ordered In0.25Al0.75N (Pm), substitutional Sn impurity at the In site, site fraction 1/4
functional: PBE
lattice constant a: 5.259 angstrom
lattice parameter b: 3.223 angstrom
unit-cell edge length c: 5.637 angstrom
average nearest-neighbor distance at the 4-coordinate dopant site: 2.118 angstrom
relative variation of the volume per atom: 0.677 %

CdSn5S6 (Pm), substitutional Al impurity at the Sn site (site 3 of 5), site fraction 1/10
functional: rVV10
lattice constant a: 6.055 angstrom
lattice parameter b: 4.039 angstrom
unit-cell edge length c: 12.23 angstrom
average nearest-neighbor distance at the 3-coordinate dopant site: 2.313 angstrom
relative variation of the volume per atom: -1.500 %

ordered Cd0.5Hg0.5S (Pmm2), substitutional As impurity at the S site (site 2 of 6), doped with 8.33% arsenic
functional: PBE
lattice constant a: 4.213 angstrom
lattice parameter b: 4.191 angstrom
unit-cell edge length c: 18.21 angstrom
average nearest-neighbor distance at the 4-coordinate dopant site: 2.618 angstrom
relative variation of the volume per atom: 0.925 %

AgCuAu2Sn2 (Immm)
functional: PBE
lattice constant a: 4.028 angstrom
lattice parameter b: 4.277 angstrom
unit-cell edge length c: 13.85 angstrom
ρ: 11.18 g/cm3
average nearest-neighbor distance ⟨dNN⟩: 2.777 angstrom
minimum atomic pair distance r_min: 2.747 angstrom

PbBi, thin (110)-oriented layer, roughly 12 Å in thickness, corresponding to a {100} face of the cubic parent
functional: PBEsol
lattice constant a: 4.882 angstrom
lattice parameter b: 5.086 angstrom
average nearest-neighbor distance ⟨dNN⟩: 3.374 angstrom
vertical height h between the lowest and highest atoms: 9.706 angstrom

Si3Ge2Sn (P3m1)
functional: PBEsol
lattice constant a: 4.026 angstrom
unit-cell edge length c: 9.883 angstrom

HfSn2SiO8 (Cmm2)
functional: PBEsol
lattice constant a: 6.555 angstrom
lattice parameter b: 6.570 angstrom
unit-cell edge length c: 6.173 angstrom

TiTaGe2 (Amm2)
functional: PBEsol
lattice constant a: 8.399 angstrom
lattice parameter b: 3.033 angstrom
unit-cell edge length c: 5.063 angstrom
ρ: 9.631 g/cm3
average nearest-neighbor distance ⟨dNN⟩: 2.699 angstrom
minimum atomic pair distance r_min: 2.686 angstrom